DFT results

| Formula | Space group | Method | Result |
|---|---|---|---|
| potassium lutetium sulfide | R3̄m, No. 166 | r2SCAN | average volume of potassium atoms by Bader partitioning 20.7 Å^3; average volume of lutetium atoms by Bader partitioning 13.9 Å^3; average volume of sulfur atoms by Bader partitioning 32.1 Å^3 |
| PtCu2Au | P4/mmm | r2SCAN | average volume of platinum atoms by Bader partitioning 17.2 Å^3; average volume of copper atoms by Bader partitioning 10.5 Å^3; average volume of gold atoms by Bader partitioning 17.6 Å^3 |
| Pt₂RhMg₆ | P3̄m1, No. 164 | r2SCAN | average volume of magnesium atoms by Bader partitioning 6.2 Å^3; average volume of rhodium atoms by Bader partitioning 27.3 Å^3; average volume of platinum atoms by Bader partitioning 43.1 Å^3 |
| Li2TlNp3Se6 | C2/m | r²SCAN+rVV10 | average volume of lithium atoms by Bader partitioning 4.7 Å^3; average volume of thallium atoms by Bader partitioning 27.9 Å^3; average volume of neptunium atoms by Bader partitioning 22.1 Å^3; average volume of selenium atoms by Bader partitioning 36.8 Å^3 |
| Ni₆MnHf | P4/mmm, No. 123 | r2SCAN | average volume of hafnium atoms by Bader partitioning 11.8 Å^3; average volume of manganese atoms by Bader partitioning 10.3 Å^3; average volume of nickel atoms by Bader partitioning 12.3 Å^3 |
| Nb₅LaBa₂O₁₅ | P4/mbm, No. 127 | r2SCAN | average volume of barium atoms by Bader partitioning 23.6 Å^3; average volume of lanthanum atoms by Bader partitioning 17.4 Å^3; average volume of niobium atoms by Bader partitioning 9.3 Å^3; average volume of oxygen atoms by Bader partitioning 13.6 Å^3 |
| CuCeK₂Cl₈ | P1̄, No. 2 | r²SCAN+U+rVV10 | average volume of potassium atoms by Bader partitioning 20.7 Å^3; average volume of cerium atoms by Bader partitioning 17.7 Å^3; average volume of copper atoms by Bader partitioning 11.7 Å^3; average volume of chlorine atoms by Bader partitioning 32.2 Å^3 |
| W₂TeS₃ | P6̄m2, No. 187 | r²SCAN+rVV10 | average volume of tungsten atoms by Bader partitioning 13.7 Å^3; average volume of tellurium atoms by Bader partitioning 26.3 Å^3; average volume of sulfur atoms by Bader partitioning 21.6 Å^3 |
| Fe₃CoBi₄O₁₂ | P1, No. 1 | r²SCAN+U | average volume of bismuth atoms by Bader partitioning 17.7 Å^3; average volume of cobalt atoms by Bader partitioning 7.8 Å^3; average volume of iron atoms by Bader partitioning 7.6 Å^3; average volume of oxygen atoms by Bader partitioning 12.3 Å^3 |
| Ni5Ir | Amm2 | r2SCAN | average volume of nickel atoms by Bader partitioning 10.5 Å^3; average volume of iridium atoms by Bader partitioning 15.5 Å^3 |
| CoSr₂SbO₆ | P2₁/c, No. 14 | r²SCAN+U | average volume of strontium atoms by Bader partitioning 15.6 Å^3; average volume of cobalt atoms by Bader partitioning 7.5 Å^3; average volume of antimony atoms by Bader partitioning 8.6 Å^3; average volume of oxygen atoms by Bader partitioning 12.7 Å^3 |
| CeNiP₂O₈ | P3̄m1, No. 164 | r²SCAN+U | average volume of cerium atoms by Bader partitioning 15.7 Å^3; average volume of nickel atoms by Bader partitioning 9.0 Å^3; average volume of phosphorus atoms by Bader partitioning 2.7 Å^3; average volume of oxygen atoms by Bader partitioning 14.3 Å^3 |